According to hybrid DFT (HSE06), GeMo7S16 (Cm) has a calculated band gap with SOC of 0.28 eV.
According to hybrid DFT (HSE06), Al7GaAg16B8O32 (I-4) has a calculated band gap with SOC of 2.33 eV, a mass per unit volume of 6.12 g cm⁻³ and an E_compound − E_competing phases of 67 meV per atom.
At the r2SCANh level, Ta8Rh7LuSr16O48 (I4/m) shows a calculated band gap with SOC of 2.58 eV, a mass per unit volume of 7.44 g cm⁻³ and an E_compound − E_competing phases of 6 meV per atom.
At the HSEsol level, Zn7SrTl24Cl40 (I-4m2) shows a calculated band gap with SOC of 3.58 eV, a mass per unit volume of 5.70 g cm⁻³ and an E_compound − E_competing phases of 19 meV per atom.
According to hybrid DFT (HSE06), Gd15AcBi16O48 (R3) has a calculated band gap with SOC of 3.62 eV.
At the HSEsol level, Al16Ag15NaTe8Se24 (P1) shows a calculated band gap with SOC of 2.08 eV, a mass per unit volume of 5.08 g cm⁻³ and an E_compound − E_competing phases of 17 meV per atom.
At the r2SCANh level, Zn8Ge3Si4CP16 (I-4) shows a calculated band gap with SOC of 1.64 eV, a mass per unit volume of 3.80 g cm⁻³ and an E_compound − E_competing phases of 84 meV per atom.
According to r2SCANh, Ta7Rh8Sr16AsO48 (I4/m) has a calculated band gap with SOC of 1.89 eV, a mass per unit volume of 7.31 g cm⁻³ and an E_compound − E_competing phases of 24 meV per atom.
At the HSEsol level, Ag8Cd16Al7SbS32 (I-42m) shows a calculated band gap with SOC of 1.45 eV, a mass per unit volume of 4.52 g cm⁻³ and an E_compound − E_competing phases of 22 meV per atom.
According to r2SCANh, In6Bi17YO36 (P1) has a calculated band gap with SOC of 3.10 eV, a mass per unit volume of 8.31 g cm⁻³ and an E_compound − E_competing phases of 71 meV per atom.
According to r2SCANh, AlInMg28Cu2O32 (Cmmm) has a calculated band gap with SOC of 1.81 eV, a mass per unit volume of 4.04 g cm⁻³ and an E_compound − E_competing phases of 59 meV per atom.
At the hybrid DFT (HSE06) level, YAl7Si16O48 (P1) shows a calculated band gap with SOC of 5.44 eV.
At the HSEsol level, Bi15Ba8PO48 (P312) shows a calculated band gap with SOC of 2.61 eV, a mass per unit volume of 7.04 g cm⁻³ and an E_compound − E_competing phases of 47 meV per atom.
At the B3LYP level, Ti15Pb8GeO48 (Cm) shows a calculated band gap with SOC of 2.51 eV, a mass per unit volume of 6.06 g cm⁻³ and an E_compound − E_competing phases of 60 meV per atom.
According to hybrid DFT (HSE06), Ga16Ag15LiSe24S8 (P1) has a calculated band gap with SOC of 1.64 eV, a mass per unit volume of 5.26 g cm⁻³ and an E_compound − E_competing phases of 5 meV per atom.
At the hybrid DFT (HSE06) level, MoW7Se16 (P-6m2) shows a calculated band gap with SOC of 1.40 eV.